At the DFT (LDA) level, AuGa(100) [Pnma, No. 62] (15.5 Å film) shows an electronic DOS in a window of about ±0.2 eV centered on the Fermi energy of 0.335 states/eV per atom.

According to DFT-PBEsol, Heusler FeRu₂Si has an electronic DOS in a window of about ±0.2 eV centered on the Fermi energy of 0.667 states/eV per atom, an avg. Fermi velocity v_F of 3.315 10⁵ m/s, a spin polarization P close to the Fermi level of 50.74 % and a highest spin moment of any atom of 2.877 Bohr magnetons. In experiments on FeRu2Si (Fm-3m), the ordered moment is 3.7 μB (Heusler, L21/B2, for Fe, 4.2 K).

According to DFT-PBE, ordered TiGe₀.₅Si₁.₅(100) [C2, No. 5] (6.4 Å film) has an electronic DOS in a window of about ±0.2 eV centered on the Fermi energy of 0.658 states/eV per atom.

According to DFT-PBE, ordered W₀.₅Mo₀.₅ [Cmmm, No. 65] has an electronic DOS in a window of about ±0.2 eV centered on the Fermi energy of 0.532 states/eV per atom and an avg. Fermi velocity v_F of 7.763 10⁵ m/s.